tetragonal LiMgCoNiGe2 (P4mm)
functional: r2SCAN
electrical resistivity due to phonon scattering at room temperature in the direction of highest conductivity, calculated with r²SCAN: 22.03 uOhm cm
resistivity anisotropy ρ_max/ρ_min (r2SCAN): 3.72
phonon-limited resistivity at 77 K from the Ziman formula (r2SCAN): 4.90 uOhm cm
temperature coefficient of the phonon-limited resistivity at room temperature in r2SCAN: 0.361 % per K
Drude relaxation time at room temperature (r2SCAN): 9.3 fs
Drude plasma frequency calculated with r2SCAN: 4.24 eV

trigonal Mg6SnO3 (P-3m1)
functional: r2SCAN
electrical resistivity due to phonon scattering at room temperature in the direction of highest conductivity, calculated with r²SCAN: 10.12 uOhm cm
resistivity anisotropy ρ_max/ρ_min (r2SCAN): 2103.4
phonon-limited resistivity at 77 K from the Ziman formula (r2SCAN): 2.62 uOhm cm
temperature coefficient of the phonon-limited resistivity at room temperature in r2SCAN: 0.364 % per K
Drude relaxation time at room temperature (r2SCAN): 11.3 fs
Drude plasma frequency calculated with r2SCAN: 5.35 eV

hexagonal HfBeGe (P63/mmc)
functional: r2SCAN
electrical resistivity due to phonon scattering at room temperature in the direction of highest conductivity, calculated with r²SCAN: 14.72 uOhm cm
resistivity anisotropy ρ_max/ρ_min (r2SCAN): 1.05
phonon-limited resistivity at 77 K from the Ziman formula (r2SCAN): 2.00 uOhm cm
temperature coefficient of the phonon-limited resistivity at room temperature in r2SCAN: 0.400 % per K
Drude relaxation time at room temperature: 47.1 fs
Drude plasma frequency calculated with r2SCAN: 2.64 eV

La2NiIrB2 (P21)
functional: r2SCAN
electrical resistivity due to phonon scattering at room temperature in the direction of highest conductivity, calculated with r²SCAN: 107.27 uOhm cm
resistivity anisotropy ρ_max/ρ_min (r2SCAN): 3.28
phonon-limited resistivity at 77 K from the Ziman formula (r2SCAN): 24.64 uOhm cm
temperature coefficient of the phonon-limited resistivity at room temperature in r2SCAN: 0.383 % per K
Drude relaxation time at room temperature (r2SCAN): 7.3 fs
Drude plasma frequency calculated with r2SCAN: 2.14 eV